First-principles data

1. Bi₃AsSe₆, two-dimensional structure: r²SCAN hole effective mass (harmonic mean over directions) 1.218 m_0
2. cubic perovskite TiBaO₃, pressure: 4 GPa, input structure: I4/mcm: rigid-ion Morse (force field) compression modulus 181 GPa [experimental value: TiBaO3 (cubic perovskite, Pm-3m) at ambient pressure: bulk modulus 200 GPa]
3. Hf₂Ge₃O₁₀ (C2/m): MACE-MPA-0 (machine-learned potential) atomic volume 11 Å3/atom
4. ZnHgMgTe₃ (Imm2), -1% strain applied along the [010] axis: PET-OMAD-S (machine-learned potential) atomic volume 32 Å3/atom
5. ZnMgO₂ (Pmc2₁), -1.6% strain applied along the [100] axis: PBEsol unit cell dimension a 3.220 Å, lattice parameter b 5.650 Å, c lattice constant 5.189 Å, density ρ 4.281 g cm⁻³, average nearest-neighbor distance ⟨dNN⟩ 1.964 Å, minimum first-shell coordination distance d_min of O 1.957 Å
6. Ni₃Pt₂Co₄Fe₅ (P4mm): SevenNet-l3i5 (machine-learned potential) (remark: doubtful: it relaxed to a cell whose proportions differ from the given one's by over 8%) atomic volume 12 Å3/atom
7. MoHfSe₃Te (P3m1), (0001)-plane biaxial strain: +3%: rev-vdW-DF2 atomic volume 24 Å3/atom
8. Fe₂BiScO₆ (R3): PBEsol N(EF) 0.578 states/eV per atom, near-EF spin polarization -100 %, largest on-site spin moment 3.561 μ_B
9. MnP-type FeP (Pnma), sheared by +1.12% between the [010] and [001] axes: PBE largest on-site spin moment 0.714 μ_B [experimental value: unstrained FeP (Pnma): ordered moment 0.46 μB (for Fe, 4.2 K, Fe I site)]
10. Hf2ZrGeO8 (P2): PBE average distance from the Ge site to its 6 nearest neighbors 1.953 Å
11. MoTe₄Br, two-dimensional structure, uniaxial strain of +1% in the sheet plane, transverse to the shortest primitive vector: r²SCAN E_vac − E_VBM 5.2 eV
12. AuLuGe (P6₃mc), -1% strain applied along the [0001] axis: optB88-vdW (remark: doubtful) density of states N(E) averaged over approximately EF ± 0.2 eV 0.153 states/eV per atom